DFT results

With mBEEF, we obtain for vacancy-ordered double perovskite Cs2TeCl6 a calculated lowest direct band-gap energy E_dir of 3.155 eV.
Calculations on Cd3Mg5S6Se2 in P3m1, No. 156 with PBEsol yield a calculated lowest direct band-gap energy E_dir of 1.214 eV.
Calculations on VSnS3Se in P3m1, No. 156 with r2SCAN+D3(BJ) (remark: without LO-TO splitting) yield an ω_max(Γ) of 381 1/cm.
Calculations on Li3AgGe2O6 in P2_1, No. 4 with r2SCAN+D3(BJ) (remark: doubtful) yield a mh* (harmonic average over directions) of 4.154 m₀.